Computed values

crystal; space group; system; lab value; functional; result
B2 CoAl; Pm3̄m, No. 221; at 12 GPa; CoAl (Pm-3m) at ambient pressure: melting point = 1628 °C; GGA-PBEsol; "density of states within about 0.2 eV of the Fermi level 0.358 states/eV per atom; mean Fermi velocity 3.175 10⁵ m/s; melting point 2658 K"
NiAl₂B₆; R3̄m, No. 166; -; -; GGA-PBE; density of states within about 0.2 eV of the Fermi level 0.301 states/eV per atom